First-principles data

## monoclinic Ti₈Ge₄AlSnPb₂ in C2/m
BEEF-vdW results
remark: doubtful: it includes the strain energy of another functional's geometry
enthalpy of mixing ΔH_mix from the P2/m end members Ti₄Ge₂SnPb and Ti₄Ge₂AlPb: -1.956 meV per atom